Crystal, Symmetry, Functional, Direction-averaged hole mass [m_0]
Cd₃Sb₂S₄Br₄, C2/m, "r²SCAN+D4, averaged at 300 K", 3.52
NaLi₄ReO₆, C2, "r²SCAN, averaged at 300 K", 4.45
Ba₂Cd₂As₃, C2/m, "r²SCAN+rVV10, averaged at 300 K", 0.42
Ca₃SbN, R3̄m, "r²SCAN, without spin-orbit coupling, averaged at 300 K", 0.30